Calculated properties

1. Si2CN4 (Aea2), interstitial Pd, with the pure elements as reservoirs: r2SCAN with HSE06 band edges (remark: a lower state may be missing; not checked against measurements) defect formation energy E^f for a mid-gap Fermi level 2.49 eV, most stable charge state with the Fermi level at midgap 0.00 e
2. diamond-cubic Ge (Fd-3m), C_Ge–In_Ge complex, at the measured lattice, charge -1, atom: Ge with 1 C at 2.05 Å and 3 Ge at 2.48 to 2.51 Å, 2.1 Å from the defect: DFT-r2SCAN QTAIM atomic charge of Ge in the ground state 0.37 e, Δq_Bader(Ge) relative to the pristine bulk 0.37 e
3. alpha-GaN, B_Ga–Mn_Ga complex, charge 0, spin 2, about C1 symmetry, nucleus: Mn with 4 N at 1.98 to 2.00 Å, part of the defect and with the most spin: DFT-HSE06 (remark: transition-metal guests' couplings missed their lab check; the orbital term is left out, and may be large) smallest-magnitude principal value of the ⁵⁵Mn hyperfine tensor -61.0 MHz, ⁵⁵Mn principal HFCC A_ii (intermediate in magnitude) -101 MHz, ⁵⁵Mn hyperfine matrix eigenvalue with the largest absolute value -124 MHz, ⁵⁵Mn A_iso (core-polarisation contribution) -238 MHz
4. gaseous GaMePh, name: methyl(phenyl)gallium: CCSD(T)//ωB97X-D3(BJ) (remark: not checked against measurements) IP_vert 6.96 eV, adiabatic ionisation potential (AIP) 5.88 eV, EA_v 0.88 eV, EA_adiab 1.34 eV, anion vertical electron detachment energy (VEDE) 1.71 eV
5. hydrogen-terminated 4H-SiC(0001) with one Si-H bond per top-layer Si atom, etch step (*C)3Si• + ClF3(g) → (*C)3SiF + ClF2(g) (the dangling bond taking F from ClF3), 0.98 nm² surface cell: r2SCAN+rVV10 (remark: a structure isn't fully relaxed; on the hexagonally stacked one of this polytype's two terraces) ZPVE term in ΔE_r (sep. reactants → sep. products) -0.01 eV
6. amorphous indium gallium zinc oxide with an atomic ratio of In:Ga:Zn = 10:1:1, O atom (bonded to 3 In and 1 Zn at 2.03 to 2.21 Å), defect-free, melt-quenched sample 7: LAK on r2SCAN geometries (remark: such values missed their lab check; a learned potential made the glass) C_Q (e²qQ/h) of ¹⁷O 1.89 MHz
7. Al7GaN8 (Cm), Na_Ga center, ordered alloy: DFT-HSE06 (remark: a further charge may be stable) most positive stable charge 1 e, lower end of the stable charge-state range -2 e
8. Ni3Al (Pm-3m), P trapped at a vacancy of Al, P next to 12 Ni, including the vacancy's formation, P taken from PH3 with release of H2, removed Al referred to the pure element: r2SCAN+rVV10 on rescaled r2SCAN geometries (remark: not checked against measurements; run without spin, though r2SCAN would give the crystal moments) dissolution energy neglecting zero-point vibrations 0.31 eV, ΔE_sol (with r2SCAN ZPE correction) 0.10 eV
9. Ru(0001)-(2×2)-O (hcp hollow, 1/4 ML), band of the C-H stretch of CH3 bonded to C (the lower in wavenumber of 2 such; one mode per cell) at the reacting site after the step ZnEt2 → ZnEt* + Et*, cell area 1.0 nm²: r2SCAN+rVV10 (remark: not checked against measurements; the product may have lower forms) surface-normal component of the infrared intensity per cell 11 km/mol
10. Al(CH3CH(CH2)CH3)2Cp/NiAl(100) (Al-terminated): r2SCAN+rVV10//rev-vdW-DF2 (remark: the same calculation in rev-vdW-DF2 missed its lab check on binding energies; a bond is so stretched that an adsorbate may be little more than its pieces; an adsorbate's ring lies on the surface, and has nearly left its metal) Gibbs free energy change on adsorption (harmonic) at 200 °C and 10 Pa -1.51 eV, Gibbs free energy change on adsorption (harmonic) at 300 °C and 10 Pa -1.18 eV, Gibbs free energy change on adsorption (harmonic) at 400 °C and 10 Pa -0.84 eV
11. dissociation of adsorbed SiCl2I2 into adsorbed SiClI2 and Cl on Ni/Si-terminated NiSi(010) (b < a < c setting): harmonic transition-state theory on RPBE//rev-vdW-DF2 (remark: the path may rise further; only an estimate, as no saddle converged; the reactant is unbound in this method, so this means little) log10(k_f/s⁻¹) at 200 °C 9.6, log10(k_f/s⁻¹) at 300 °C 10.0, log10(k_f/s⁻¹) at 400 °C 10.3
12. beta-Ga2O3, Be_Ga–Li_Ga complex, charge 0, spin 1/2, on the Ga site with 4 O at a mean 1.84 Å and the Ga site with 4 O at a mean 1.84 Å, about C1 symmetry, nucleus: Ga with 4 O at 1.82 to 1.86 Å, 3.14 Å from the atom with the most spin: DFT-HSE06 ⁶⁹Ga quadrupolar coupling constant C_Q 19.0 MHz, nuclear quadrupole coupling asymmetry η 0.70, atomic spin population (Voronoi partitioning) -0.004 electrons, site-projected net spin of s character (PAW sphere) -0.002 electrons, p-projected spin magnetization within the atom's PAW sphere -0.004 electrons, atomic d spin population ρ_d (PAW sphere) 0.001 electrons
13. conversion of aqueous [Ce(C2H6O7P2)(H2O)7]²⁺ to [Ce(C2H6O7P2)(OH)(H2O)5]⁺ and H⁺ accompanied by loss of one H2O, ligand, in any protonation state: 1-hydroxyethane-1,1-diphosphonate: PBE0-D3(BJ)/SMD//B3LYP-D4 with 12 explicit outer waters (remark: the same calculation in ωB97M-V/SMD missed its lab check; the method's mean absolute error on like measurements is 2.2 log units) ionisation constant pKa at 25 °C -0.2
14. gaseous FeI2(CO)2, name: dicarbonyldiiodoiron: r2SCAN-D4//ωB97X-D3(BJ) (remark: not checked against measurements; a ground state's spin is unsure; this method's vertical and adiabatic electronic energies are in an impossible order, so at least one is poor) IP_vert 8.36 eV, first adiabatic ionization energy (cation relaxes to a rearranged structure) 8.62 eV
15. amorphous Ga-Zn-O with Ga:Zn = 1:2, O atom (bonded to 1 Ga and 2 Zn; 3.47 Å from the defect) at interstitial H (charge -1; as H on metal; nearest metals Zn at 1.6 Å, Zn at 1.7 Å, Ga at 2.5 Å, Zn at 2.9 Å and Zn at 2.9 Å): HSE06 on r2SCAN geometries (remark: such values missed their lab check; a learned potential made the glass; usually not the lowest form at this charge; includes a lasting rearrangement of the glass) C_Q (e²qQ/h) of ¹⁷O 4.94 MHz
16. 2H-phase WS2 (P63/mmc) with 6.25% substitution of Sb for S (dopant density 2.3×10²¹ cm⁻³), ordered uncharged dopants in a bulk layered crystal, r2SCAN+rVV10-optimized lattice of the undoped material, spin-orbit effects ignored: LAK on r2SCAN+rVV10 geometries (remark: not checked against measurements; its carriers are neither clearly free nor bound) calculated dopant-induced band-gap change ΔE_g between host-derived band edges -0.177 eV
17. m-HfO2, Ca_Hf–Cu_i complex, lowest-energy configuration for each charge state: DD-r2SCAN (remark: not checked against measurements) lowest principal value of the elastic dipole tensor for q = +1, E_F = E_VBM (positive = expansive) 8.9 eV, intermediate principal value of the force dipole tensor (elastic dipole, positive for dilation of the crystal) in the +1 charge state, E_F at the valence band top 14.7 eV, largest elastic dipole eigenvalue at charge +1, Fermi energy at the valence-band maximum (positive if the lattice expands) 20.8 eV
18. amorphous In-Ga-O with In:Ga = 1:1, O atom (bonded to 3 In and 1 Ga; 3.79 Å from the defect) at interstitial H (charge +1; as a hydroxyl; nearest metals In at 2.5 Å, In at 2.6 Å, In at 2.7 Å, Ga at 2.8 Å and Ga at 2.8 Å): LAK on r2SCAN geometries (remark: such values missed their lab check; a learned potential made the glass; includes a lasting rearrangement of the glass; the sign means little, as η is near 1) C_Q (e²qQ/h) of ¹⁷O -2.01 MHz
19. Si2N2O (Cmc21), P on Si's site, net spin 0 μB at charge +1 and 1 μB at charge 0: DFT-r2SCAN (remark: one charge is never the lowest (negative U); from an extrapolated curve; such barriers missed their lab check, and real ones can be far lower) classical barrier to electron trapping by the defect in charge state +1, from configuration-coordinate curves 0.20 eV, Marcus barrier for electron capture in charge state +1 0.21 eV, Marcus barrier height for hole trapping at the defect with charge 0 0.47 eV
20. subsurface O_i in ZrSi2(021) (Si termination), b > a > c, O at 1.6 atoms nm⁻², most stable shallow subsurface site (≤ 2.58 Å): rev-vdW-DF2 height of the oxygen atom over the uppermost atoms of the pristine surface -2.85 angstrom, r(O–nearest Si) 1.66 angstrom, r(O–nearest Zr) 2.03 angstrom, net charge on oxygen (Bader partitioning) -1.48 e
21. amorphous indium gallium zinc oxide with an atomic ratio of In:Ga:Zn = 1:2:1, Ga atom (with a share of the trapped electrons; neighbours O at 1.86, 1.87 and 1.89 Å; nearest metal Ga at 2.49 Å; 5.09 Å from the defect) at interstitial H (charge -1; as a hydroxyl; nearest metals Zn at 2.3 Å, Ga at 2.6 Å, In at 2.7 Å, In at 2.7 Å and In at 2.8 Å): HSE06 ΔSCF on r2SCAN geometries (remark: not checked against measurements; a learned potential made the glass; metals trap two of the electrons, and in HSE06 such forms are almost never as stable as charge +1; includes a lasting rearrangement of the glass; without the cell's charged background, about 0.2 eV higher per unit of positive charge) ΔE_B(Ga 2p) with respect to the pristine-film Ga average -0.64 eV
22. substitutional Ag on W sites at the (112)[1-10] symmetric tilt grain boundary of C11b-WSi2, 0.82 nm² per solute atom: DFT-PBEsol (remark: not checked against measurements) effect of solute on work of separation, per solute atom, Rice-Wang (positive = cohesion-enhancing, negative = embrittling), ground-state solute site on either fracture surface -2.21 eV
23. MgCl2 (10-14), reaction Mg* + dmpe(g) → Mg(dmpe)* (dmpe = 1,2-bis(dimethylphosphino)ethane) at a top Mg atom (originally bonded to 5 Cl), 1.56 nm² surface cell: HSE06-D3(BJ)//r2SCAN+rVV10 (remark: not checked against measurements) ligand uptake energy (negative = exothermic) -2.06 eV
24. oxygen vacancy (V_O) in the vicinity of the GeO2/Ge(111) interface, a-GeO2 side, 2.3 Å from interface 1, site with 2 Ge nearest neighbors: DFT-HSE06 (remark: one site in one model; shallow levels aren't counted) stable charge q for E_V ≤ E_F ≤ E_C of Ge 0.00 e